a-InGaZnO (In:Ga:Zn = 3:1:2) with one O atom replaced by F, mean of the values at the individual sites | HSE06 (relaxed in HSE06) (remark: a learned potential made the glass; not checked against measurements; the sites that gave a value needn't be typical) | ΔE$_{rxn}$ of O vacancy filling (½F$_2$ reference, charge 0 → +1, E$_F$ = E$_C$, negative when favored): -4.33 eV | ΔE$_{rxn}$ of O vacancy filling (½F$_2$ reference, charge +2 → +1, E$_F$ = E$_C$, negative when favored): -4.30 eV
Nb$_2$N (P$\bar{3}$1m, trigonal), vacancy-mediated Ni diffusion, substitutional on the Nb site, paired with V_Nb | PBEsol on r2SCAN geometries (remark: not checked against measurements; activation energies built on it missed their lab check) | migration barrier within the (001) plane: 2.97 eV | upper limit on the migration energy for diffusion in all three dimensions: 3.06 eV | peak energy of the highest impurity–vacancy exchange step, measured from the most strongly bound impurity–vacancy pair: 1.59 eV
amorphous InGaZnO4 of low density (5.53 g/cm³), O atom (bonded to 1 Ga and 2 Zn; to 1 Ga and 3 Zn without the defect; 3.02 Å from the defect) at an O vacancy holding one H (charge +1; as H on metal; the missing O was bonded to 1 Ga and 3 Zn; nearest metals Ga at 1.9 Å, Zn at 2.1 Å, Zn at 2.7 Å, Zn at 3.3 Å and Zn at 3.4 Å) | r2SCAN (remark: not checked against measurements; a learned potential made the glass; without the cell's charged background, about 0.2 eV higher per unit of positive charge; with the core hole its sign may differ) | initial-state contribution to the O 1s binding energy shift from the average over O atoms in the defect-free film: -0.61 eV | ΔE$_B$(O 1s, initial state) with respect to the same site in the defect-free cell: 0.11 eV
gaseous SiCpCl, name: chloro(cyclopentadienyl)silicon | ωB97X-D3(BJ) | length of the shortest bond between central Si and ligand C: 2.135 Å | largest Si–C separation between centre and ligand: 2.841 Å | r(Si-Cl): 2.134 Å | ∠Cl–Si–Cp: 125 deg